Computed values

cobalt monosilicide (CoSi) [C2/m, monoclinic] was studied in r²SCAN, where its shortest distance from Co to another atom equals 2.305 Å.